Calculated properties

Crystal, Space group, System, Theory, Result
monoclinic Ga2Al4N3As3, Cm, +1.6% [100] uniaxial strain, PBEsol, N(E) within ~0.4 eV of EF 0.098 states/eV per atom; E_strained − E_unstrained 1.142 meV/atom; longitudinal stress in uniaxial tension (+) or compression (−) 1.189 GPa
MnRu2Ga, R-3m, -, PBEsol+SOC, N(E) within ~0.4 eV of EF 0.474 states/eV per atom; largest single-site spin moment (m_max) 2.506 μB; maximum absolute site-resolved orbital moment m_orb 0.026 μB